DFT results

Within r²SCAN+rVV10, from the Fermi surface, BiGeO4 [P2/c] is found to have a mean plasma frequency of 2.25 eV.
Al2Ru3Mo5 [P4/mmm] was studied in r²SCAN, from the Fermi surface, where its mean plasma frequency equals 4.32 eV.
WTiC2 [P63/mmc] was studied in r²SCAN, from the Fermi surface, where its mean plasma frequency equals 1.89 eV.
Within r²SCAN, from the Fermi surface, AlGe2 [Pmma] is found to have a mean plasma frequency of 4.02 eV.